DFT results

Be segregated at the Σ5 (310)[001] symmetric tilt grain boundary in fcc Cu (substituting for Cu 3.3 Å from the boundary plane, one solute atom per 0.81 nm²) was studied in DFT-r2SCAN (remark: this method missed its lab check), where its segregation energy from a substitutional site in bulk Cu (negative if bound) equals 0.02 eV.